Simulation summary

TiNb2TaC3 (R3m) by PBEsol+DMFT -> long-time d-shell moment in the paramagnet (maximum over sites) 0.149 Bohr magnetons, largest instantaneous d-electron local moment 1.703 Bohr magnetons, quasiparticle mass enhancement factor m*/m<sub>b</sub> 1.105
Ti5S4 (I4/m) by PBEsol+DMFT -> long-time d-shell moment in the paramagnet (maximum over sites) 0.193 Bohr magnetons, largest instantaneous d-electron local moment 1.623 Bohr magnetons, quasiparticle mass enhancement factor m*/m<sub>b</sub> 1.243
monoclinic FePt<sub>2</sub> (C2/m) by PBEsol+DMFT -> long-time d-shell moment in the paramagnet (maximum over sites) 2.584 Bohr magnetons, largest instantaneous d-electron local moment 2.818 Bohr magnetons
orthorhombic TiAg (Pmma), +2.4% biaxial strain in the (010) plane, other dimensions held by PBEsol+DMFT -> long-time d-shell moment in the paramagnet (maximum over sites) 0.716 Bohr magnetons, largest instantaneous d-electron local moment 1.814 Bohr magnetons, quasiparticle mass enhancement factor m*/m<sub>b</sub> 1.665
orthorhombic LaNiO<sub>3</sub> (Imma) by PBEsol+DMFT -> long-time d-shell moment in the paramagnet (maximum over sites) 0.530 Bohr magnetons, largest instantaneous d-electron local moment 1.341 Bohr magnetons, quasiparticle mass enhancement factor m*/m<sub>b</sub> 2.601
cubic TiNiCuAl (F-43m), at 4 GPa by PBEsol+DMFT -> long-time d-shell moment in the paramagnet (maximum over sites) 0.099 Bohr magnetons, largest instantaneous d-electron local moment 1.634 Bohr magnetons, quasiparticle mass enhancement factor m*/m<sub>b</sub> 1.187
monoclinic Ti<sub>2</sub>Pt<sub>2</sub>S<sub>3</sub>Se<sub>5</sub> (Pm), +2.25% uniaxial strain along [001] by PBEsol+DMFT -> long-time d-shell moment in the paramagnet (maximum over sites) 0.057 Bohr magnetons, largest instantaneous d-electron local moment 1.455 Bohr magnetons
tetragonal V<sub>2</sub>Te (P4/nmm) by PBEsol+DMFT -> long-time d-shell moment in the paramagnet (maximum over sites) 0.319 Bohr magnetons, largest instantaneous d-electron local moment 1.950 Bohr magnetons, quasiparticle mass enhancement factor m*/m<sub>b</sub> 1.319
YLaNi4Ga2 (P-6m2) by PBEsol+DMFT -> long-time d-shell moment in the paramagnet (maximum over sites) 0.059 Bohr magnetons, largest instantaneous d-electron local moment 0.996 Bohr magnetons, quasiparticle mass enhancement factor m*/m<sub>b</sub> 1.192
LiNbO2 (P63/mmc), +0.8% biaxial strain in the (11-20) plane by PBEsol+DMFT -> long-time d-shell moment in the paramagnet (maximum over sites) 0.033 Bohr magnetons, largest instantaneous d-electron local moment 1.512 Bohr magnetons
TiN (P-6m2) by PBEsol+DMFT -> long-time d-shell moment in the paramagnet (maximum over sites) 0.232 Bohr magnetons, largest instantaneous d-electron local moment 1.432 Bohr magnetons, quasiparticle mass enhancement factor m*/m<sub>b</sub> 1.300
rhombohedral Rh<sub>2</sub>CoAl<sub>4</sub> (R-3m) by PBEsol+DMFT -> long-time d-shell moment in the paramagnet (maximum over sites) 0.222 Bohr magnetons, largest instantaneous d-electron local moment 1.365 Bohr magnetons, quasiparticle mass enhancement factor m*/m<sub>b</sub> 1.225
rhombohedral RuIr<sub>3</sub>O<sub>8</sub> (R-3) by PBEsol+DMFT -> long-time d-shell moment in the paramagnet (maximum over sites) 0.401 Bohr magnetons, largest instantaneous d-electron local moment 1.506 Bohr magnetons, quasiparticle mass enhancement factor m*/m<sub>b</sub> 1.122
Cr2MoCo (Fm-3m) by PBEsol+DMFT -> long-time d-shell moment in the paramagnet (maximum over sites) 0.805 Bohr magnetons, largest instantaneous d-electron local moment 2.159 Bohr magnetons, quasiparticle mass enhancement factor m*/m<sub>b</sub> 2.096
orthorhombic Ca<sub>2</sub>CuO<sub>3</sub> (Immm) by PBEsol+DMFT -> long-time d-shell moment in the paramagnet (maximum over sites) 0.751 Bohr magnetons, largest instantaneous d-electron local moment 0.906 Bohr magnetons
Ni6CoSb (P-6m2) by PBEsol+DMFT -> long-time d-shell moment in the paramagnet (maximum over sites) 1.414 Bohr magnetons, largest instantaneous d-electron local moment 1.805 Bohr magnetons, quasiparticle mass enhancement factor m*/m<sub>b</sub> 2.557